Simulation summary

Calculations on a (100) slab of Ni6Sc2Si in C2/m (8.3 Å thick film) with SevenNet-l3i5 (machine-learned potential) yield a surface energy γ of 1.56 J/m^2.
Calculations on the (010) surface of Sr2Ga2Al in C2/m (6.9 Å film) with SOGGA (remark: doubtful: it includes the strain energy of another functional's geometry) yield a surface energy γ of 0.87 J/m^2.
Calculations on a (11-20) slab of NiF3 in R-3 (12.0 Å thick film) with r2SCAN (remark: doubtful: the cells may be in different spin or electronic states, so their differences needn't come from the stated change) yield a surface energy γ of 0.88 J/m^2.
With PBEsol, we obtain for a (10-10) slab of BiGaTe2 in R-3m (6.3 Å thick film) a surface energy γ of 0.48 J/m^2.
With optPBE-vdW, we obtain for a (110) slab of Ni5Pt in P4/mmm (7.3 Å thick film) (remark: doubtful: it includes the strain energy of another functional's geometry) a surface energy γ of 2.10 J/m^2.
With PBEsol, we obtain for a (100) slab of CoSmSb2 in P4/nmm (8.6 Å thick film) a surface energy γ of 0.90 J/m^2.
With r2SCAN, we obtain for a (001) slab of Ir4CaSi2 in P4_2/mnm (5.7 Å thick film) a surface energy γ of 2.26 J/m^2.
Calculations on a (10-10) slab of Au2NiSc3 in P-3m1 (4.0 Å thick film) with r2SCAN yield a surface energy γ of 1.37 J/m^2.
With PBEsol, we obtain for a (010) slab of NiPdCa3 in P2_1/m (4.2 Å thick film) a surface energy γ of 0.74 J/m^2.
Calculations on the (11-20) surface of BaIrGaO6 in P312 (5.2 Å film) with PBEsol yield a surface energy γ of 0.55 J/m^2.
Calculations on a (101) slab of AuZr in P4/mmm (9.8 Å thick film) with SCAN+rVV10 yield a surface energy γ of 1.77 J/m^2.
With HSE06, we obtain for the (110) surface of Al2PAs in I-42d (3.9 Å film) a surface energy γ of 0.71 J/m^2.
With PBEsol, we obtain for a (111) slab of AuCu3-type GaPu3 (5.1 Å thick film) (remark: not the ground state) a surface energy γ of 1.25 J/m^2.
With LDA, we obtain for the (101) surface of Nb5Te4 in I4/m (3.4 Å film) (remark: doubtful: it includes the strain energy of another functional's geometry) a surface energy γ of 1.36 J/m^2.
Calculations on the (001) surface of CdAs2 in P41212 (5.1 Å film) with PET-OMAD-S (machine-learned potential) yield a surface energy γ of 0.32 J/m^2.
Calculations on a (001) slab of UK2O4 in I4/mmm (13.2 Å thick film) with MACE-MPA-0 (machine-learned potential) yield a surface energy γ of 0.16 J/m^2.
Calculations on a (100) slab of D022 Al3Nb (7.6 Å thick film) with rev-vdW-DF2 (remark: doubtful: it includes the strain energy of another functional's geometry) yield a surface energy γ of 2.22 J/m^2.
With LDA, we obtain for a (010) slab of Al2InAs3 in Cc (6.2 Å thick film) (remark: doubtful: it includes the strain energy of another functional's geometry) a surface energy γ of 0.83 J/m^2.
With HSE06, we obtain for a (010) slab of ordered Hg0.5Zn0.5S in Cm (9.8 Å thick film) a surface energy γ of 0.30 J/m^2.
Calculations on a (100) slab of Pb4GeTe5 in I4 (15.0 Å thick film) with PET-MAD-S 1.6 (machine-learned potential) yield a surface energy γ of 0.26 J/m^2.
With HISS, we obtain for a (11-20) slab of HgCaBr2 in R-3m (6.2 Å thick film) (remark: doubtful: it includes the strain energy of another functional's geometry) a surface energy γ of 0.20 J/m^2.
Calculations on the (110) surface of FePd2Zn in P4/mmm (3.9 Å film) with HSE06 (remark: doubtful: it includes the strain energy of another functional's geometry) yield a surface energy γ of 1.45 J/m^2.
With r2SCAN+rVV10, we obtain for a (110) slab of CoFe2 in I4/mmm (9.9 Å thick film) (remark: doubtful: it includes the strain energy of another functional's geometry) a surface energy γ of 3.02 J/m^2.
With SG4, we obtain for a (010) slab of NiHf2Ge2 in C2/m (3.9 Å thick film) (remark: doubtful: it includes the strain energy of another functional's geometry) a surface energy γ of 2.16 J/m^2.